Calculated properties

- GaInN₂ [#156], neutral indium monovacancy (VIn), 36-atom supercell, elemental reference states: PBE+D3(BJ) (remark: doubtful: it includes the strain energy of another functional's geometry) formation energy 5.75 eV
- Pt₅S₃Se₇ [#156], selenium-site bromine (BrSe) (site 5 of 7), x_Br = 14.3%: LDA D(E) averaged from about 0.4 eV below to about 0.4 eV above EF 0.336 states/eV per atom
- GeSiO4 [Cc], (010) surface, 13.3 Å film: PBE ionization potential (IP) 7.45 eV
- rock-salt zinc(II) oxide, (110) facet, 15.1 Å thick film: rev-vdW-DF2 (remark: doubtful: it includes the strain energy of another functional's geometry) surface formation energy 1.69 J m-2
- CoPW [#62], (010) facet, 3.8 Å thick film: PBE D(E) averaged from about 0.2 eV below to about 0.2 eV above EF 1.050 states/eV per atom
- C₂MoSi [#186], carbon-site phosphorus (PC) (next to 3 Mo and 1 Si), 1 of 16 replaced: PET-OMat-S (machine-learned potential) ΔE_sub -0.86 eV
- Mo₃STe₇W [#6]: PBE+D3(BJ) a 6.295 Å, unit-cell edge length b 3.409 Å, c 13.38 Å
- CNTi₂ [#166], neutral titanium monovacancy (VTi) (next to 6 N), 32-atom supercell, elemental reference states: PBEsol formation energy 4.53 eV
- S₄SnZr [#10], two-dimensional structure, number of layers: 2: PBE+D3(BJ) ionization potential (IP) 6.56 eV
- HgPbPt₁₀Si₂ [#47], neutral lead-on-platinum antisite defect (PbPt) (site 3 of 4), 28-atom supercell, elemental reference states: PBE (remark: doubtful: it includes the strain energy of another functional's geometry) formation energy 1.18 eV
- AlGaN₂ [#156], (11-20) facet, 9.4 Å thick film: GLLB-SC computed min. direct gap 4.411 eV
- boron monoarsenide, boron-site silicon (SiB) in a sheet, 1 of 16 replaced: PBE ionization potential (IP) 4.85 eV